Interstitial B paired with interstitial N in Al (Fm-3m) (108-site supercell, 4.38 Å apart, sharing no host neighbours, B beside 6 Al, N beside 4 Al) was studied in r²SCAN, where its change in relaxation volume upon pair formation equals 0.3 Å3, its largest displacement among the host lattice atoms equals 0.16 angstrom, its partial charge on boron from Bader analysis equals -3.61 e, its d_min(B-Al) equals 2.12 angstrom, its partial charge on nitrogen from Bader analysis equals -2.46 e and its d_min(N-Al) equals 1.85 angstrom.
The Ta_Cu–Cl_Cu defect pair in Cu (Fm-3m) (108-site supercell, 4.58 Å apart, on lattice sites 4.37 Å apart, sharing 2 host neighbours) was studied in r²SCAN, where its change in relaxation volume upon pair formation equals 0.1 Å3, its largest displacement among the host lattice atoms equals 0.11 angstrom, its partial charge on tantalum from Bader analysis equals 1.16 e, its d_min(Ta-Cu) equals 2.58 angstrom, its off-center displacement of Ta equals 0.02 angstrom and its partial charge on chlorine from Bader analysis equals -0.61 e.